## rhombohedral PbBi2SnO6 [R3, no. 146]
HSE06 results
average volume per atom: 16.2 A^3/atom

## cubic Cs2LaAgBr6 [Fm-3m, no. 225]
PBEsol results
ΔHf: -1.73 eV atom⁻¹

## tetragonal CdHg2SeTe2 [I-4m2, no. 119]
PET-OMAD-S (machine-learned potential) results
Voigt–Reuss–Hill shear modulus: 13.29 GPa
polycrystalline Young's modulus (Hill): 36.14 GPa
C11: 66.75 GPa
C12: 25.12 GPa
C13: 37.92 GPa
C33: 51.90 GPa

## tetragonal FePtNi [I4mm, no. 107]
HSE06 results
remark: doubtful: it relaxed to a cell whose proportions differ from the given one's by over 8%
D(E) averaged from about 0.2 eV below to about 0.2 eV above EF: 0.268 states/eV per atom
near-EF spin polarization: -30.26 %
maximum site-projected spin moment: 3.535 μB

## orthorhombic Ta2WZrC4 [Cmmm, no. 65], fixed Ta2WTiC4 cell
HSE06 results
D(E) averaged from about 0.2 eV below to about 0.2 eV above EF: 0.235 states/eV per atom

## hexagonal HfAg2 [P6/mmm, no. 191]
LDA results
D(E) averaged from about 0.2 eV below to about 0.2 eV above EF: 0.618 states/eV per atom
average vF: 5.271 10⁵ m/s

## orthorhombic Zr2AuZn [Pmmm, no. 47]
HSE06 results
polycrystalline transverse sound velocity: 2.173 km s⁻¹
Debye temperature from elastic constants: 271.7 K

## Ti2Ru4RhAl3 [P4mm]
r2SCAN+rVV10 results
ΔHf: -0.87 eV atom⁻¹

## rhombohedral Y4Al3N7 [R3m, no. 160]
PET-OMat-S (machine-learned potential) results
ΔHf: -1.33 eV atom⁻¹

## orthorhombic Ti3Mo2WGe2Si [Amm2, no. 38]
r2SCAN results
density: 8.298 g cm⁻³
mean nearest-neighbor separation: 2.560 angstrom
lattice parameter along the a axis: 3.273 angstrom
unit-cell edge length b: 12.12 angstrom
c-axis lattice parameter: 6.992 angstrom
mean Mo–neighbor distance (4 nearest neighbors): 2.531 angstrom

## B1 magnesium telluride, +4.5% (111) biaxial strain
M06-SX results
theoretical bandgap energy: 0.82 eV
lab value: unstrained MgTe (phase not stated): band gap = 3.5 eV (approximate value)

## orthorhombic InGa2N3 [Imm2, no. 44], -1% (100) biaxial strain
PET-MAD-S 1.6 (machine-learned potential) results
strain energy: 2.900 meV/atom
average in-plane stress (σxx + σyy)/2 (tensile > 0): -3.690 GPa